clean GaAs(001)-c(4×4)β, strained by +3.0% in its plane, neutral Si atom on Ga's site, lateral cell area of 1.35 nm²; HSE06-D3(BJ)//r2SCAN+rVV10 (remark: r2SCAN+rVV10 missed its lab check); subsurface segregation energy from the ninth to the third atomic plane (negative if favourable) -0.78 eV; ΔE(9→5) for segregation between atomic layers (negative if favourable) -0.23 eV; segregation energy E(atomic layer 7) − E(atomic layer 9) -0.10 eV